Calculated properties

Calculations on the (011) surface of In2BaTe4 (space group Cccm, no. 66) with r2SCAN+rVV10 yield an ionization energy of 5.75 eV.

With the study of adsorption in BEEF-vdW (on RPBE's structures), we obtain for the (10-14) surface of NbHfC2 (space group R-3m, no. 166) a spread of the adsorption energy of H over BEEF-vdW's ensemble of 0.11 eV, a spread of the adsorption energy of N over BEEF-vdW's ensemble of 0.15 eV and a spread of the adsorption energy of H less that of N over BEEF-vdW's ensemble of 0.08 eV.

With r2SCAN, we obtain for MoSrBa2O6 (space group C2/m, no. 12) a density of 5.84 g/cm³, an energy above competing phases of -16 meV/atom and a cohesive energy of 5.72 eV/atom.

Calculations on SnAlCuS4 (space group Imma, no. 74) with r2SCAN+rVV10 yield a magnetic moment of 0.00 μB per atom.

Calculations on LaSnTe (space group P4/nmm) with r2SCAN yield a magnetic moment of 0.00 μB per atom.

Calculations on TaNb2Si2 (space group P4/mbm) with r2SCAN yield a formation energy of -0.69 eV per atom.

Calculations on MgBiO3 (space group R3, no. 146) with HSE06 yield a theoretical least direct gap of 2.83 eV, a theoretical band gap with spin-orbit coupling of 2.16 eV, a density of 7.45 g/cm³ and an energy above competing phases of 96 meV/atom.

Calculations on a F interstitial (F_i) in AlGa6La2 (space group P-3m1, no. 164) with r2SCAN yield a binding energy of one added F atom of 2.90 eV, a volume that one added F atom takes up of 17.9 Å³ and a change of the cell's net moment with one F atom added of 0.00 μB.